Calculated properties

hybrid DFT (HSE06) gives molybdenum(IV) oxide (MoO₂) (#62) a calculated minimum direct energy gap of 0.94 eV. DFT (r2SCAN) gives the (001) surface of ZrPtAu (I4mm) a surface energy of 1.85 J/m2.